First-principles data

According to DD-RSH-CAM, ZnMgSe2 in P-4m2 ((001) plane strained biaxially by +1.5%) has a computed E_gap of 3.3 eV.

At the GGA-PBEsol level, HfCu2Ba2Se4S in Cm shows a Voigt–Reuss–Hill shear modulus of 27.41 GPa, a modulus of elasticity (Hill average) of 69.98 GPa, a highest Gamma-point phonon wavenumber of the calculated cell of 302.8 cm^-1, a ΔE_mix vs. C2/m Ba2Cu2HfS5 and C2/m Ba2Cu2HfSe5 of 7.589 meV per atom, a Hill-averaged Poisson ratio of 0.277 and an aggregate compressional wave velocity V_P of 3.676 km s⁻¹.

According to LDA, Li2RbSbBr6 in R-3 has a ΔH_f of -1.5 eV atom⁻¹.

At the SevenNet-l3i5 (machine-learned potential) level, In3AlZn2Ti6 in I4mm shows an aggregate shear-wave velocity V_S of 2.235 km s⁻¹ and an elastic Debye temperature θ_D of 289.2 K.

At the r²SCAN level, LiO2Cl in Cmcm (remark: doubtful: two programs disagree under PBEsol) shows a lowest zone-center optical phonon frequency (negative if imaginary) of 53.04 cm^-1.

At the GGA-PBEsol level, GaAlIn2Se4 in C2 shows a Voigt–Reuss–Hill shear modulus of 6.69 GPa, a modulus of elasticity (Hill average) of 16.13 GPa, a Hill-averaged Poisson ratio of 0.205, an aggregate compressional wave velocity V_P of 1.924 km s⁻¹ and an aggregate shear-wave velocity V_S of 1.172 km s⁻¹.

At the r²SCAN level, AuYOS in R-3m shows an electronic density of states near the Fermi level (within about 0.2 eV) of 0.157 states/eV per atom.

According to GFN1-xTB (tight binding), Ti6N in P-31m ((0001) plane strained biaxially by +1%) has an E(ε) − E(0) of 2.823 meV per atom and an average in-plane stress (σ_xx + σ_yy)/2 (tensile > 0) of 2.701 GPa.

At the GGA-PBEsol level, Au4Mg3In5 in P-43m shows a ΔH_f of -0.4 eV atom⁻¹.

At the GGA-PBEsol level, PdSr2H4 in I4/mmm shows a hole conductivity effective mass (directional harmonic mean) of 1.020 mₑ, a Voigt–Reuss–Hill shear modulus of 22.92 GPa, a modulus of elasticity (Hill average) of 58.21 GPa, an elastic stiffness constant C11 of 84.83 GPa and an elastic stiffness constant C12 of 18.14 GPa.

At the HSE level, PbHg2MgTe2S2 in C2 shows a computed E_gap of 1.8 eV.

At the GGA-PBEsol level, AlAu2Cd in Cm shows a lowest zone-center optical phonon frequency (negative if imaginary) of 60.43 cm^-1.